Simulation summary

formula, system, functional, remark, lower bound of the common logarithm of the H-terminated Si to SiO2 uptake-rate ratio at T = 250 °C, lower bound of the common logarithm of the H-terminated Si to SiO2 uptake-rate ratio at T = 350 °C, upper limit on the base-10 logarithm of the ratio of precursor uptake rates on hydrogen-passivated silicon versus SiO2 at 250 °C, upper limit on the base-10 logarithm of the ratio of precursor uptake rates on hydrogen-passivated silicon versus SiO2 at 350 °C
(2×1)-reconstructed Si(100) with each dimer atom capped by a single H compared with amorphous SiO2 bearing 4.1 OH/nm², "initial uptake of tricarbonyl(trimethylenemethane)ruthenium after the inhibitor trimethoxy(propyl)silane (100 Pa; a layer with a one-molecule gap in each cell wherever it stays), p_precursor = 10 Pa", transition-state theory on optB88-vdW//r2SCAN+rVV10 (no better than guessing on published processes), "r2SCAN+rVV10 missed its lab check on sticking probabilities; first steps on ideal surfaces, not a film's selectivity; one patch of a glass that a learned potential made; the limits are for a further step that takes 1 s or no time; the reference surface relaxed to a lower form; the slab has a lower form; this approach missed its lab check on selectivity; uptake on H-terminated Si is rough", -4.4, -3.7, -0.3, -0.2